1. thortveitite-type Cd2As2O7 in C2/m, (110) surface, 5.5 Å film: DFT (PBEsol) electron affinity χ 5.43 eV
2. zinc-blende SiGe in F-43m, (110) surface, 5.9 Å film, hydrogen-capped: DFT (PBEsol) VBM depth below vacuum 4.67 eV
3. zinc gallium aluminum oxide (Zn2GaAl3O8) in Cm, point defect Va_Al^{×} (site 2 of 3), 28-atom cell, from the pure elements: DFT-LDA E_f 11.39 eV
4. Ge4SSeTe2(010) surface in Cm, 6.0 Å film: DFT (PBEsol) electron affinity χ 4.27 eV
5. hafnium nickel silicide (HfNi2Si2) in I4/mmm, (100) surface, 7.4 Å film: DFT (PBE) electronic density of states near the Fermi level (within about 0.2 eV) 0.859 states/eV per atom
6. Sn2GeSiO8 in Cmmm, In substituting for Ge, 1 in 4: DFT (PBEsol) calculated widest gap in the density of states around E_F 1.419 eV, calculated energy separation between the highest filled and lowest empty states 0.000 eV
7. 2H-S2Ta, nanosheet, 4 layers: r2SCAN+D3(BJ) average nearest-neighbour interatomic distance 2.466 angstrom, geometric thickness (center to center of the outermost atoms) 21.27 angstrom, average spacing between neighboring layers 6.055 angstrom
8. strontium calcium silicide (SrCaSi) in Pnma, (010) surface, 7.3 Å film: DFT (PBEsol) VBM depth below vacuum 3.04 eV
9. hafnium titanium nitride (Hf2TiN3) in Immm, (001) surface, 9.4 Å film: DFT (PBE) average nearest-neighbour interatomic distance 2.151 angstrom, film thickness (nucleus to nucleus) 7.757 angstrom, shortest nearest-neighbor distance 2.060 angstrom
10. sodium indium cobalt oxide (Na3In2CoO6) in C2/m, (010) surface, 9.4 Å film: DFT (r2SCAN) surface energy per unit area 1.51 J/m^2
11. hafnium zirconium titanium oxide (HfZrTi2O8) in I-4m2, (100) surface, 6.8 Å film: DFT (PBEsol) (remark: doubtful: it includes the strain energy of another functional's geometry) surface energy per unit area 0.80 J/m^2
12. calcium magnesium cadmium oxide (Ca2Mg2CdO5) in Immm: DFT (PBEsol) m_h* (harmonic average over directions) 1.574 m₀, enthalpy of mixing ΔH_mix from the Immm end members Mg4CdO5 and Ca4CdO5 38.32 meV per atom
13. Ti-Mo-Al compound TiMoAl6 in C2/m, point defect O_i^{×}, 24-atom cell: DFT (PBE) electronic density of states near the Fermi level (within about 0.4 eV) 0.363 states/eV per atom
14. AuAg7 in Pmm2, neutral Au vacancy, 32-atom cell, Ag-rich: DFT (PBEsol) E_f 1.00 eV
15. Bi2SSb2SeTe4 in Cm: MACE-MPA-0+D3(BJ) (machine-learned potential) VRH shear modulus G 17.45 GPa, polycrystalline Young's modulus (Hill) 45.32 GPa, Poisson's ratio ν_H in the Hill approximation 0.298
16. zirconium titanium oxide (ZrTi3O8) in I-42m: DFT (PBE) (remark: doubtful: it includes the strain energy of another functional's geometry) formation energy -3.03 eV/atom
17. vanadium boride (V3B4) in Immm, (100) surface, 5.9 Å film: DFT-LDA workfunction 4.89 eV
18. zirconium tin sulfide (ZrSnS4) in P2/m, point defect P_S (next to 2 Sn and 1 Zr), 6.25% P: DFT (r2SCAN) calculated widest gap in the density of states around E_F 0.313 eV, calculated energy separation between the highest filled and lowest empty states 0.313 eV
19. GaInPSb in P3m1, point defect Si_P, under +2% of biaxial strain in the (0001) plane (on the ordered crystal's own axes), 1 in 9: DFT (r2SCAN) electronic density of states near the Fermi level (within about 0.4 eV) 0.141 states/eV per atom
20. Ga3PAsSb in Imm2, (100) surface, 8.1 Å film: HSEsol calculated bandgap energy 1.23 eV
21. HfZrN2 in P4/mmm, C substituting for N (next to 2 Hf and 4 Zr), under +1% of biaxial strain in the (001) plane, 1 in 16: DFT (PBEsol) unit-cell parameter a 3.232 angstrom, unit-cell parameter c 4.521 angstrom, mean dopant-site bond length (CN = 6) 2.264 angstrom, relative change in mean atomic volume 0.308 %
22. w-AlN, point defect C_N, under +2.4% of biaxial strain in the (0001) plane, 1 in 24: SevenNet-l3i5+D3(BJ) (machine-learned potential) energy of substitution 4.46 eV
23. HfS2, I substituting for S in a sheet, 1 in 24: DFT (PBE) unit-cell parameter a 3.647 angstrom, geometric thickness (center to center of the outermost atoms) 3.474 angstrom, mean dopant-site bond length (CN = 3) 3.037 angstrom, change in the in-plane area per atom 0.243 %
24. Nb4W8TaMo in Amm2: DFT (PBE) D_calc 15.04 g/cm³, average nearest-neighbour interatomic distance 2.753 angstrom, unit-cell parameter a 3.218 angstrom, b-axis length 4.544 angstrom, unit-cell parameter c 32.00 angstrom, mean interatomic distance between molybdenum and its 14 nearest neighbouring atoms 2.987 angstrom